Simulation summary

crystal, symmetry, method, mean atomic volume [Å³/atom]
intermetallic UCo2Ni2In, C2221, SevenNet-0 (machine-learned potential), 14.2